DFT results

AlBAsSb (R3m, #160) by r2SCAN+D3(BJ) → calculated minimum direct energy gap 1.319 eV